shorted thin-film capacitor of wurtzite-structured Al0.67Sc0.33N(0001) with Nb-terminated NbN(111) as top and bottom electrodes, 8 cation planes thick, ordered alloy with zigzag chains of the rarer cation, rock-salt NbN strained to fit the film, abrupt single-domain model; self-consistent HSE06 on r2SCAN+rVV10 geometries (remark: the same calculation in HSE06 missed its lab check; the electrode is strained by up to 5.0%; a hybrid is unreliable in the metal); conduction-band offset from the electrode Fermi level (P away from the interface): 1.45 eV; electron injection barrier at the electrode to which the polarization points: 0.64 eV; hole Schottky barrier height with polarization pointing away from the interface: 2.58 eV; p-type Schottky barrier with polarisation pointing towards the interface: 3.39 eV
the gas-phase ion-pair formation e⁻ + InH(NH2)2 → InH(NH2)⁺ + NH2⁻ + e⁻; B2GP-PLYP-D3(BJ)//ωB97X-D3(BJ) (remark: not checked against measurements; a structure keeps a stray imaginary mode); minimum energy thermochemically required for the reaction at 0 K: 9.11 eV
bare (110) face of molybdenum, reaction [C2H5S]* + Mo(CO)6 → [C2H5S]Mo(CO)5* + CO at a full inhibitor layer of ethanethiol (bound by EtSH → C2H5S* + ½ H2; 5.9 per nm²), 1.54 nm² cell, gas at 10 Pa; transition-state theory on optB88-vdW//r2SCAN+rVV10 (remark: not checked against measurements; from a constrained structure, not a true saddle; with estimated vibrations); Arrhenius activation energy of the surface reaction starting from the adsorbed state at 250 °C: 4.05 eV; log k (base 10, k in s⁻¹) for the surface reaction from the adsorbed state at 250 °C: -30.0; log10 of the reactive sticking probability at 250 °C: -42.0
PtAl in P2_13, isolated [100] nanowire with a diameter of 0.95 nm, made, 24 atoms per repeat, as Al12Pt12, 300 K, current along the wire; DFT-r2SCAN (remark: not checked against measurements; very sensitive to the Fermi level); conductance in the ballistic limit: 2.88 G₀; ballistic conductance per unit cross-sectional area: 0.312 ×10¹⁵ S/m²; area-normalized ballistic conductance relative to bulk: 1.54; relative conductivity σ/σ_bulk (constant-τ approximation, same τ for both): 0.699